Crystal; System; Theory; Remark; ¹⁷O C_Q [MHz]
amorphous InGaZnO4 generated with a cooling rate of 3 K/ps; "O atom (bonded to 2 Ga and 1 Zn; 3.61 Å from the defect) at interstitial H (charge +1; as a hydroxyl; nearest metals Ga at 2.3 Å, Zn at 2.4 Å, Zn at 2.5 Å, Ga at 2.6 Å and Zn at 3.2 Å)"; HSE06 on r²SCAN geometries; "such values missed their lab check; a learned potential made the glass"; 5.14